Simulation summary

r²SCAN on HSE06 geometries gives the Mn_Ga-F_N complex in hexagonal GaN (charge +2, spin 2, about Cs symmetry, nucleus: Mn with 3 N at 1.90 to 1.92 Å and 1 F at 2.29 Å, part of the defect and with the most spin) (remark: not checked against measurements) a manganese-55 quadrupolar coupling constant of -82.7 MHz.